DFT results

With DFT-r2SCAN, we obtain for argon impurity at the CSL Σ5 (310)[001] symmetric tilt boundary in fcc copper (most stable site, one solute atom per 0.81 nm²) a d_min(Ar-Cu) at the Ar solute of 2.69 angstrom, a Bader charge on the Ar solute atom of -0.11 e and an argon solute atomic volume from Voronoi analysis of 16.2 Å3.